{"compound": "K2PdO2", "space_group": "Immm", "method": "TM", "atomic volume [Å³ per atom]": 16.0}
{"compound": "lutetium orthotantalate", "space_group": "P2/c", "system": "+2.4% uniaxial strain along [010], other dimensions held", "method": "DFT (r2SCAN)", "lowest optical phonon frequency at Γ (imaginary shown as negative) [1/cm]": 68.92}
{"compound": "CaYC4", "space_group": "Cmmm", "system": "+3% uniaxial strain along [001], other dimensions held", "method": "hybrid DFT (HSE06)", "calculated band gap E_g [eV]": 0.00}
{"compound": "Y2Fe2CSi2", "space_group": "C2/m", "system": "at 4.5 GPa", "method": "DFT (PBEsol)", "atomic volume [Å³ per atom]": 14.5}
{"compound": "Mg3Y2Mn", "space_group": "P4/mmm", "method": "MACE-MPA-0 (machine-learned potential)", "elastic stiffness constant C44 [GPa]": 37.68, "Poisson's ratio ν_H in the Hill approximation": 0.276, "longitudinal wave speed c_L in a polycrystal [km/s]": 4.357, "isotropic aggregate V_S [km/s]": 2.424, "θ_D^el [K]": 278.9}
{"compound": "LaFeCoP2", "space_group": "I-4m2", "method": "MACE-MPA-0 (machine-learned potential)", "atomic volume [Å³ per atom]": 15.7}
{"compound": "YCoGa2", "space_group": "Cmcm", "method": "DFT (r2SCAN)", "atomic volume [Å³ per atom]": 17.1}
{"compound": "LaHBrI", "space_group": "P63mc", "method": "rVV10", "CBM effective mass [m_e]": 1.53}
{"compound": "Ca4AuCu", "space_group": "I422", "method": "hybrid DFT (HSE06)", "atomic volume [Å³ per atom]": 30.1}
{"compound": "MoCu2Al", "space_group": "P63/mmc", "method": "DFT (LDA)", "remark": "doubtful: it includes the strain energy of another functional's geometry", "formation enthalpy [eV/atom]": 0.19}
{"compound": "Zr2TiC", "space_group": "P-6m2", "method": "hybrid DFT (HSE06)", "calculated band gap E_g [eV]": 0.00}
{"compound": "ScInN2", "space_group": "I41/amd", "method": "DFT (r2SCAN)", "harmonic mean of the directional hole effective masses [m_e]": 0.565}
{"compound": "4Hb-tantalum disulphide", "system": "-0.5% biaxial strain in the (0001) plane", "method": "r2SCAN+D3(BJ)-ATM", "electronic density of states near the Fermi level (within about 0.4 eV) [states/eV per atom]": 0.507, "strain-induced change in total energy [meV/atom]": 0.762, "mean in-plane stress (negative in compression) [GPa]": -1.282}
{"compound": "Sc2TeSe3", "space_group": "P-4m2", "method": "DFT (PBEsol)", "incompressibility [GPa]": 81}
{"compound": "PdAuCuSn", "space_group": "P-1", "method": "PBEsol+DMFT", "largest long-lived d-shell local moment in the paramagnetic state [μB]": 0.014, "instantaneous d-shell moment (maximum over sites) [μB]": 0.653, "mass enhancement factor": 1.008}
{"compound": "Mo3S3SeTe2", "space_group": "Cm", "method": "PBEsol+DMFT", "calculated band gap E_g [eV]": 0.74}
{"compound": "Ag4Al3", "space_group": "Immm", "method": "DFT (LDA)", "electronic density of states near the Fermi level (within about 0.2 eV) [states/eV per atom]": 0.266}
{"compound": "La3Zn2", "space_group": "I4/mmm", "method": "hybrid DFT (HSE06)", "formation enthalpy [eV/atom]": -0.28}
{"compound": "Ni6GaAs", "space_group": "P4/mmm", "method": "DFT (r2SCAN)", "remark": "doubtful", "intrinsic resistivity at 300 K [μΩ cm]": 46.0}
{"compound": "Zr2AuCu", "space_group": "I4/mmm", "method": "PET-OMat-S (machine-learned potential)", "remark": "doubtful: it relaxed to a cell whose proportions differ from the given one's by over 8%", "formation enthalpy [eV/atom]": -0.29}
{"compound": "YPd2Al", "space_group": "P63/mmc", "system": "at 3 GPa", "method": "hybrid DFT (HSE06)", "remark": "without LO-TO splitting", "maximum zone-center phonon frequency (no LO-TO splitting) [1/cm]": 293}
{"compound": "AgIn2AlF6", "space_group": "Fm-3m", "method": "LAK", "CBM effective mass [m_e]": 0.54}
{"compound": "TiGaB", "space_group": "P-6m2", "system": "-0.5% biaxial strain in the (0001) plane", "method": "OFR2", "atomic volume [Å³ per atom]": 12.0}
{"compound": "La5Lu3O12", "space_group": "Pm", "method": "DFT (r2SCAN)", "harmonic mean of the directional hole effective masses [m_e]": 2.459, "highest Γ-point phonon frequency of the simulation cell [1/cm]": 573.9}